Computed values

Ag<sub>2</sub>CdSSe<sub>3</sub>Si [Cm] was studied in HSE06, where its computed direct gap E<sub>g</sub>,dir equals 1.589 eV.